RPBE on rescaled r2SCAN geometries gives a free-standing 0.45 nm thick (101) film of Al3Hf [I4/mmm] (D022 structure, 5 atomic layers, both faces Al-terminated and cut 0.90 Å above the next Al layer) a Fermi-level DOS per atom of 0.581 states/(eV atom).
transition-state theory on HSE06-D3(BJ)//r2SCAN+rVV10 gives the reaction C3H7* → H* + C3H6(g) (β-hydride elimination; the group's β H atom goes to a surface Ge atom that is two bonds from its site) at the two atoms of one dimer (Ge-C3H7 and Ge-H) on Ge(001) 2×1 surface without co-adsorbates (lateral cell area of 2.56 nm²) (remark: not checked against measurements; the products lie above the transition state) a decadic logarithm of the kinetic constant for passing over the barrier, k in s⁻¹, at 300 °C of -1.8, a decadic logarithm of the kinetic constant for passing over the barrier, k in s⁻¹, at 400 °C of 0.4 and a decadic logarithm of the kinetic constant for passing over the barrier, k in s⁻¹, at 500 °C of 2.1.